Calculated properties

With DFT (PBEsol), we obtain for ScGaAlP3 (C222) a mean atomic volume of 22.0 Å³/atom.